At the HSE06 level, YAgSe2 (space group P212121) shows a calculated E_gap of 2.06 eV. At the r²SCAN level, tetragonal ScGdSb (space group P4/nmm) shows a G of 37 GPa and a Young modulus of 95 GPa. At the r²SCAN level, Ca2CoGaO5 (space group C2) shows a max. atomic moment of 2.80 Bohr magnetons, a saturation magnetisation μ_0M_s of 0.22 T and an E(lowest non-FM order) − E(FM) of 4 meV per magnetic atom. At the r²SCAN level, KRuRhSb2 (space group P4/nmm) shows a volumetric mass density of 6.36 g/cm3, an E_coh of 3.93 eV atom⁻¹ and a density of states at the Fermi energy of 0.40 per eV per atom. According to AFQMC on cohesion (against r2SCAN+rVV10), vacancy-ordered double perovskite Rb2TeBr6 (space group Fm-3m) has a cohesive energy correction ΔE_coh from AFQMC of -0.08 eV atom⁻¹. According to r²SCAN, cubic AgMgLaLi (space group F-43m) has a max. atomic moment of 0.14 Bohr magnetons, a saturation magnetisation μ_0M_s of 0.09 T and a magnitude of the spin polarization at the Fermi level of 32 %. According to r2SCAN+rVV10, NaPt2Be (space group P63/mmc) has an enthalpy of formation of -0.14 eV atom⁻¹. According to PBE, monoclinic Mo5V7Ta2Hf4 (space group C2/m) has a total magnetic moment per atom of 0.00 μB/atom.